According to r2SCAN meta-GGA, InGa6N4Sb3 (Cm) has a density of states N(E) averaged over approximately E_F ± 0.4 eV of 0.210 states/eV per atom.